Simulation summary

- GaN (gallium nitride), Ga-on-N antisite, +3 charge state, S = 1/2, symmetry close to Cs: r2SCAN on HSE06 geometries (remark: this charge is never the stable one) summed spin population Σρ(Ga) 0.62 electrons, summed spin population Σρ(N) 0.37 electrons
- amorphous InGaZnO4 (cooled at 270 K/ps), O atom (bonded to 2 In, 1 Ga and 1 Zn; 2.88 Å from the defect) at an O vacancy holding one H (charge -1; as H on metal; the missing O was bonded to 2 In and 2 Zn; nearest metals Zn at 1.8 Å, In at 2.1 Å, Zn at 2.1 Å, In at 2.4 Å and Ga at 3.3 Å): LAK on r2SCAN geometries (remark: such values missed their lab check; a learned potential made the glass; it may ionize in a larger cell; metals trap two of the electrons, and in HSE06 such forms are almost never as stable as charge +1) ¹⁷O quadrupole coupling C_Q (eQV_zz/h) -2.39 MHz